* bare Mo(110), dichlorobis(cyclopentadienyl)hafnium adsorbed, 1.12 nm² cell: rev-vdW-DF2//r²SCAN+rVV10 (remark: this method missed its lab check on desorption) molecular ΔE_ads (negative for binding) -2.11 eV